| Crystal | Space group | Case | Functional | Remark | Result |
|---|---|---|---|---|---|
| Ru(10-10) + 17.4 O/nm² (adsorbed on the bare surface) | - | 0.92 nm^2 surface supercell | rev-vdW-DF2//r²SCAN+rVV10 | a rebuilt layer, which a real surface needn't reach; r2SCAN+rVV10 missed its lab check on level shifts; r2SCAN+rVV10's magnetism here may be an artefact | WF 6.14 eV; work-function difference, modified minus unmodified surface 1.12 eV |
| densified amorphous SiO2 | - | one HCl molecule | rev-vdW-DF2 on r²SCAN+rVV10 geometries | not checked against measurements; the glass is a bond-switching model; for the intact gas, which may also react with the glass | E(host + gas) − E(host) − E(free gas) at the most stable site (median of 5 cells) 0.08 eV |
| gas-phase fragmentation of the SnBr4⁻ anion to SnBr3⁻ and atomic bromine | - | - | ωB97M-V//ωB97X-D3(BJ) | not checked against measurements | dissociation energy at 0 K 1.43 eV |
| clean (100)-oriented TiN surface | - | N atom (bonded to N and 2 Ti of the surface) of reacted NF3 (split into N (on N and Ti) and 3 × F (on Ti)), coverage = 0.86/nm2 | r²SCAN ΔSCF on r²SCAN+rVV10 geometries | its lab check passed, but had no case like this; other products may be lower | BE(N 1s) relative to the Fermi edge with single-line experimental calibration 397.01 eV; N 1s CLS relative to the substrate component -0.21 eV; N 1s XPS shift due to initial-state effects, measured from the substrate's own peak -0.11 eV; final-state relaxation term in BE(N 1s) − BE(substrate N 1s) -0.10 eV |
| bare C54-phase TiSi2(001) | - | bis(acetylacetonato)dioxomolybdenum adsorbed, simulation cell cross-section 1.57 nm² | r²SCAN+rVV10 | not checked against measurements; includes a rearrangement of the surface; the slab has a lower form | non-dissociative adsorption energy (negative if bound) -4.74 eV |
| low-density a-InGaZnO4 model with ρ = 5.53 g·cm⁻³ | - | O atom (bonded to 2 In and 1 Ga; 1.93 Å from the defect) at an O vacancy (charge 0; the missing O was bonded to 2 In and 1 Ga; nearest metals Ga at 1.2 Å, In at 1.8 Å, In at 2.6 Å, Ga at 3.3 Å and Zn at 3.6 Å) | HSE06 on r²SCAN geometries | such values missed their lab check; a learned potential made the glass | ¹⁷O quadrupolar coupling constant C_Q 5.93 MHz |
| YCu2Si2 | I4/mmm | r2SCAN-optimized geometry | LAK | - | ⟨v_F⟩ 8.25 ×10⁵ m/s |
| gaseous GaMe(vinyl) | - | name: methyl(vinyl)gallium | ωB97X-D3(BJ) | - | ZPVE 2.098 eV |
| MoSi2 | I4/mmm | C11b structure, in hydrostatic tension | DFT-PBEsol | - | negative pressure −P at an average linear strain of 0.8% 4.96 GPa; negative pressure −P at an average linear strain of 2% 11.4 GPa; negative pressure −P at an average linear strain of 4% 19.8 GPa; negative pressure −P at an average linear strain of 6% 25.7 GPa; negative pressure −P at an average linear strain of 8% 29.8 GPa; negative pressure −P at an average linear strain of 10% 32.3 GPa |
| decomposition CH3CH2CH3* → CH3CH2CH2* + H* over Si-terminated PtSi(011), indexed with b < a < c | - | - | rev-vdW-DF2 | - | transition-state C–H bond length for the bond being broken 1.45 angstrom; magnitude of the imaginary frequency at the transition state in the rigid-slab approximation 1226 cm^-1; net charge on the adsorbate at the saddle point (Bader partitioning) -0.24 e; ZPE correction to the forward barrier -0.14 eV |
| Au(1 1 1) slab | Fm-3m | 16.7 Å thick slab, relaxed (1×1) surface cell, cleaved between planes 2.38 Å apart, topmost Au atom | DFT (r2SCAN) | - | z − z_bulk (z along the outward surface normal) 0.00 angstrom; in-plane displacement from the bulk position 0.00 angstrom; q_Bader -0.03 e; nearest-neighbour Au-Au distance 2.917 angstrom |
| aqueous oxidation of the Si-P bond of SiH2(OH)-PH2 (a cluster model of phosphorus-doped silicon) by peracetic acid | - | with 3 extra water molecules treated explicitly, 1 mol L⁻¹ etchant, oxidation via a multistep mechanism | B3LYP-D4/C-PCM | this method missed its lab check; B3LYP-D4 and ωB97M-V disagree, so the saddle may be misplaced | G(top) − G(bottom) at 25 °C for the two points that set the ωB97M-V barrier 58.4 kJ/mol |
| splitting of surface-bound NH3 into surface-bound NH2 and H on the rhodium (111) surface already carrying 1.3 cyclopentadienyl ligands per square nanometer | - | cell cross-section 1.57 nm^2 | optB88-vdW//rev-vdW-DF2 | the same calculation in rev-vdW-DF2 missed its lab check on clean surfaces' barriers | reaction barrier measured from the adsorbed reactant 1.35 eV; reverse activation barrier from the separately adsorbed products 1.24 eV; E_TS relative to the gas-phase reactant 0.38 eV |
| SiH3Cl adsorbate on Cu(111) | - | - | rev-vdW-DF2 | - | ΔE_ZPE upon adsorption -0.04 eV; total net Bader charge summed over the adsorbate atoms -0.14 e; Δφ on adsorption at 0.9 nm² per adsorbate -0.10 eV; largest harmonic frequency of the adsorbed species 2156 cm^-1 |
| Re_W–H_ad complex in free-standing monolayer 2H-WSe2 | - | - | hybrid DFT (HSE06) | the same atoms are lower as another defect; such sites, shapes and spins missed their lab check | N_↑ − N_↓ (q = -1) 1 Bohr magnetons; nearest-neighbour Re–Se distance in charge state -1 2.45 angstrom; net Bader charge of Re in the -1 charge state 0.58 e; nearest-neighbour H–Se distance in charge state -1 1.54 angstrom; h_H above the outer atomic plane (q = -1) 1.14 angstrom; net Bader charge of H in the -1 charge state -0.16 e |
| cation-codoped polar orthorhombic Hf0.5Zr0.5O2 containing In (6.25% of cation sites) and Ta (6.25% of cation sites) | - | σ = 0, one Hf14Zr14In2Ta2O64 SQS supercell, coherent polarization reversal with polar/spacer layer exchange | r²SCAN+rVV10 | - | mean distance moved by the anions relative to the cations 0.571 angstrom; path-averaged effective charge of an anion -1.96 e |
| polar orthorhombic (Pca21) ZrO2 with Gd on 6.25% of the cation sites, Ce on 3.12% of the cation sites and compensating vacancies on 1.56% of the O sites | - | stress-free, one quasi-random Zr29Gd2CeO63 cell | DFT (r2SCAN) | not checked against measurements | tr(ε_∞)/3 5.03 |
| CH3NH2 adsorbate on Ir(111) | - | - | detailed balance with unit sticking on optB88-vdW//rev-vdW-DF2 | the same calculation in rev-vdW-DF2 missed its lab check on binding energies | log10(k_des/s⁻¹) at 200 °C 1.8; log10(k_des/s⁻¹) at 300 °C 4.4; log10(k_des/s⁻¹) at 400 °C 6.2 |
| the gas-phase dissociative electron attachment e⁻ + RhBr3 → RhBr2 + Br⁻ | - | - | CCSD(T)//ωB97X-D3(BJ) | not checked against measurements; a ground state's spin is unsure | thermodynamic energy threshold E_thr at 0 K -1.41 eV |
| interstitial hydrogen near the interfaces of SiO2 on the polar basal faces of 4H-SiC | - | 4.1 Å into the amorphous SiO2 from interface 2, the C face, (000-1), of 4H-SiC against SiO2, bonded to 1 O at charge +1, bonded to 1 Si at charge -1 | TASK | one site in one model; one charge is only metastable; the same calculation in HSE06 missed its lab check | thermodynamic charge-state transition energy (+1/0) measured from the valence band top of 4H-SiC 3.22 eV |
| β-Si3N4 | P63/m | Rh in an interstitial position, spin state with total moment 1 μB for defect charge -2 and 0 μB for defect charge -3 | HSE06 + one-dimensional multiphonon theory | one charge is never the lowest (negative U); the same atoms are lower as another defect; the repulsion is overstated; such values missed their lab check badly, and real capture can be far faster | electron trapping cross-section at 300 K, direct multiphonon mechanism, trap charge -2 before capture 1.2e-19 cm²; electron trapping cross-section at 150 K, direct multiphonon mechanism, trap charge -2 before capture 3.7e-21 cm²; electron trapping cross-section at 450 K, direct multiphonon mechanism, trap charge -2 before capture 5.5e-19 cm²; C_n (300 K, direct multiphonon capture, defect charge q = -2 before capture) 1.6e-12 cm³/s; activation energy of the electron capture cross-section near 300 K, charge state -2 0.11 eV |
| polar orthorhombic (Pca21) Hf0.5Zr0.5O2 with Y on 6.25% of the cation sites, Sc on 6.25% of the cation sites and compensating vacancies on 3.12% of the O sites | - | stress-free, one quasi-random Hf14Zr14Y2Sc2O62 cell, single domain, axis 1 the long one and 3 along the polarization as counted from fluorite | hybrid DFT (HSE06) | not checked against measurements; the polar phase is strongly distorted | elastic constant C11 257 GPa; elastic constant C22 408 GPa; elastic constant C33 394 GPa; elastic constant C23 132 GPa; elastic constant C13 64 GPa; elastic constant C12 121 GPa |
| the reaction acac* + H2O* → Hacac* + OH* on Mo(111) | - | Hacac: acetylacetone (enol), acac: acetylacetonate | harmonic transition-state theory on optB88-vdW//rev-vdW-DF2 | the same calculation in rev-vdW-DF2 missed its lab check on barriers | 200 °C forward rate constant per site at unit coverages, log10(k/s⁻¹) 11.8; 300 °C forward rate constant per site at unit coverages, log10(k/s⁻¹) 11.8; 400 °C forward rate constant per site at unit coverages, log10(k/s⁻¹) 11.8; log10 of the reverse reaction rate per site in s⁻¹ at unit coverages and 300 °C 12.6 |
| loss of one H atom from adsorbed CH3C(CH)CH3 to the Al/Co-terminated CoAl(110) surface, leaving CH3C(C)CH3* and H* | - | - | harmonic transition-state theory on r²SCAN+rVV10//rev-vdW-DF2 | the same calculation in rev-vdW-DF2 missed its lab check on barriers; the slab's lower magnetic state isn't used | log10 of the reverse reaction rate per site in s⁻¹ at unit coverages and 300 °C 4.4 |